Computed values

## LaN (No. 107)
DFT-r2SCAN results
computed minimum direct band gap: 0.48 eV

## CuO4Pt3 (No. 53)
DFT-HSE06 results
computed minimum direct band gap: 1.89 eV

## VO(AsO4) (P4/n)
DFT-HSE06 results
computed minimum direct band gap: 3.84 eV

## Gd2Mo4O15 (No. 2)
DFT-HSE06 results
computed minimum direct band gap: 3.84 eV